the (100) As1 Fe2 N1 Sr1 surface (Cmcm, No. 63) (3.9 Å slab) was studied in PET-OMat-S (machine-learned potential), where its surface energy γ equals 1.04 J/m².
the (100) Ca2 Mg1 Pd2 surface (Immm, No. 71) (4.3 Å slab) was studied in vdW-DF-cx, where its work function equals 2.47 eV.
Ga substituting for In (4-fold site) in MgMnIn4S8 (R3m) (1 in 8) was studied in DFT (r2SCAN) (remark: not the ground state), where its N(E) within ~0.4 eV of EF equals 0.079 states/eV per atom, its spin polarisation near the Fermi level equals 94.38 %, its total spin moment ms of the cell equals 9.988 μ_B and its highest spin magnetic moment among all atomic sites equals 4.375 μ_B.
Be2 Cd1 S1 Se4 Zn2 (Imm2, No. 44) was studied in mBEEF (remark: doubtful: it includes the strain energy of another functional's geometry), where its energy relative to the composition-weighted average of Be2Cd3SSe4 and Be2Zn3SSe4 in their Imm2 forms equals 7.247 meV/atom.